Calculated properties

With LAK, we obtain for Bi1 Cs4 O5 Sb1 (#8) (remark: doubtful: the cell and its end members may not have kept one structure) an energy of mixing ΔE_mix (reference states: Cs4Sb2O5 and Cs4Bi2O5, both in space group Cm) of -3.469 meV/atom.